Formula, Symmetry, System, Method, Remark, Result
"Sc/Nb co-substituted Pca2₁ ZrO2 (Sc on 12.5% of cation sites, Nb on 12.5% of cation sites)", -, "fully relaxed, one Zr24Sc4Nb4O64 SQS, uniform shift-across (SA) switching path through Pbcm, O passing through the cation planes", LDA, the same calculation in r2SCAN+rVV10 missed its lab check; real films switch at far lower fields, "intrinsic E_c from the steepest slope of the path (forward) 15.3 MV/cm; intrinsic coercive field from the maximum slope of the switching path, backward 14.5 MV/cm"
isolated neutral Rb–Hg atom pair, -, "most stable electronic state found, E = 0 for the dissociated atoms", scalar-relativistic CCSD(T), not checked against measurements, E_int at R = 3 Å 0.367 eV; E_int at R = 3.25 Å 0.134 eV; E_int at R = 3.5 Å 0.026 eV
TaSi2 (tantalum silicide), P6222, Ta-on-Si antisite (Ta_Si), RPBE + dilute-defect thermodynamics, not checked against measurements, effective E_f of the defect in stoichiometric material at low T 3.03 eV
bare TiN(100) versus amorphous Si3N4 with 4.3 NH2 and 4.3 NH per nm², -, "initial uptake of bis(cyclopentadienyl)ruthenium after the inhibitor bis(dimethylamino)dimethylsilane (100 Pa; a layer with a one-molecule gap in each cell wherever it stays), precursor at 10 Pa", transition-state theory on r²SCAN+rVV10 (no better than guessing on published processes), "this method missed its lab check on sticking probabilities; first steps on ideal surfaces, not a film's selectivity; one patch of a glass that a learned potential made; the slab has a lower form; this approach missed its lab check on selectivity; uptake on TiN(100) is rough", "log10 of the uptake rate ratio, TiN(100) versus Si3N4, 150 °C 20.6; log10 of the uptake rate ratio, TiN(100) versus Si3N4, 250 °C 16.9"
MgO(111) hydroxylated to 13.1 bridging OH per nm², -, "reaction O-H* + SiMe3(NMe2) → O-SiMe3* + HNMe2 (first ligand exchange), 0.91 nm² supercell", r²SCAN+rVV10, other bonds change too, ZPE(separated products) − ZPE(separated reactants) 0.06 eV
the gas-phase reaction Si2H6 + H2O → SiH3(OH) + SiH4, -, -, transition-state theory on r²SCAN-D4//PBE0-D3(BJ), not checked against measurements; the barrier from the reactants' complex may be much higher, common logarithm of the pseudo-unimolecular rate constant in s⁻¹ at 200 °C with the co-reactant at 100 Pa -13.2; common logarithm of the pseudo-unimolecular rate constant in s⁻¹ at 300 °C with the co-reactant at 100 Pa -10.2; common logarithm of the pseudo-unimolecular rate constant in s⁻¹ at 400 °C with the co-reactant at 100 Pa -8.2
reaction Mo((CH3)3CN)2(N(CH3)2)* → Mo((CH3)3CN)2* + N(CH3)2* on Mo/N-terminated β-Mo2N(001), -, -, RPBE//rev-vdW-DF2, the program warned about an electronic state, transition-state energy relative to the adsorbed reactant 0.59 eV
amorphous oxide of In and Ga in the atomic ratio 1:1, -, "O atom (bonded to 1 In and 2 Ga; 3.25 Å from the defect) at an O vacancy (charge 0; the missing O was bonded to 3 In; nearest metals In at 1.8 Å, In at 2.0 Å, In at 2.0 Å, Ga at 3.2 Å and In at 3.6 Å)", HSE06 on r²SCAN geometries, such values missed their lab check; a learned potential made the glass, ¹⁷O quadrupolar coupling constant C_Q 6.88 MHz
bare W(110) surface, -, "reaction Ta(NtBu)(NMe2)3 → Ta(NMe2)3* + NtBu* (Ta(NtBu)(NMe2)3 = (tert-butylimido)tris(dimethylamido)tantalum), A = 1.13 nm², P = 10 Pa", transition-state theory on rev-vdW-DF2//r²SCAN+rVV10, this method missed its lab check on sticking probabilities; crowded by its periodic images; with estimated vibrations, base-10 logarithm of the unimolecular rate constant from the adsorbed state in s⁻¹ at 250 °C 5.9
bare Cu(111) surface, -, "MoCl5 adsorbed on a full inhibitor layer of pyridine (bound by pyridine → C5H4N* + ½ H2; 4.7 per nm²), less one molecule per cell,, surface cell area 1.48 nm²", transition-state theory on optB88-vdW//r²SCAN+rVV10, not checked against measurements; with estimated vibrations, "Arrhenius activation energy of molecular desorption at 400 °C 2.83 eV; 250 °C rate constant for desorption as the intact molecule, as log10(k/s⁻¹) -9.6; 400 °C rate constant for desorption as the intact molecule, as log10(k/s⁻¹) -3.5; 550 °C rate constant for desorption as the intact molecule, as log10(k/s⁻¹) 0.4"
gaseous PbH4, -, name: lead tetrahydride, r²SCAN-D4//ωB97X-D3(BJ), not checked against measurements, vertical IP 10.86 eV; adiabatic IE to a weakly bound cationic complex of fragments 8.23 eV
pristine Pt(111), -, "surface Pt atom (bonded to H and 9 Pt; level with the adsorbate-free surface's top heavy atom; one of 3 alike) beside the adsorbed product of the step Ru(dmbd)(CO)3 → C9H9O3Ru* + H* (Ru(dmbd)(CO)3 dissociates at a C-H bond of one of the diene's methyls; dmbd = 2,3-dimethylbutadiene), adsorbed at an areal density of 0.94/nm²", r²SCAN on r²SCAN+rVV10 geometries, the program warned about the relaxation's electronic state; the product may have lower forms, "ground-state Bader charge of Pt -0.04 e; Bader charge on Pt in the core-hole state, including the charge of the hole 0.03 e; initial-state Pt 4f7/2 CLS range over like atoms (max − min) 0.05 eV"
"InGaZnO4 (amorphous, quench rate = 270 K/ps)", -, metal atom (of those within 4 Å) whose 1s level changes most at an O vacancy (charge +2), HSE06 on r²SCAN geometries, such values missed their lab check; a learned potential made the glass; most sites include a lasting rearrangement of the glass, "magnitude of the ⁷¹Ga quadrupole coupling constant C_Q, averaged over 8 sites where the metal is Ga 36.9 MHz; minimum absolute ⁷¹Ga quadrupolar coupling constant C_Q among 8 sites where that atom is Ga 24.3 MHz; largest magnitude of the ⁷¹Ga quadrupole coupling constant C_Q over 8 sites where the metal is Ga 62.7 MHz; site-to-site variation (1σ) in the magnitude of the ⁷¹Ga nuclear quadrupole coupling constant C_Q among 8 gallium sites 12.9 MHz"
Ru, P63/mmc, "Al randomly substituted for Ru, concentration of 12.0 per 100 host sites", PBEsol, -, N(E_F) 0.85 states/(eV atom)
amorphous oxide of Ga and Zn in the atomic ratio 2:1, -, "Ga atom (neighbours O at 1.82, 1.82, 1.89 and 2.02 Å; nearest metal Zn at 2.84 Å; 4.64 Å from the defect) at an O vacancy holding one H (charge 0; as H on metal; the missing O was bonded to 2 Ga and 1 Zn; nearest metals Ga at 1.8 Å, Ga at 2.1 Å, Zn at 2.4 Å, Ga at 3.6 Å and Ga at 3.6 Å)", LAK on r²SCAN geometries, not checked against measurements; a learned potential made the glass; it may ionize in a larger cell; the isotropic part lacks core polarization; this form is never the stable one in HSE06, ⁶⁹Ga isotropic HFC constant 194 MHz; smallest-magnitude ⁶⁹Ga A-tensor principal value 190 MHz; intermediate-magnitude principal value of the ⁶⁹Ga hyperfine tensor 190 MHz; principal ⁶⁹Ga hyperfine coupling constant of largest magnitude 201 MHz
amorphous InGaZnO_x (In/Ga/Zn molar ratio 3/1/1), -, "O atom (bonded to 4 In; 2.57 Å from the defect) at an O vacancy (charge 0; the missing O was bonded to 4 In; nearest metals In at 1.9 Å, In at 2.0 Å, In at 2.6 Å, In at 2.6 Å and In at 3.6 Å)", HSE06 on r²SCAN geometries, such values missed their lab check; a learned potential made the glass, ¹⁷O quadrupolar coupling constant C_Q -1.59 MHz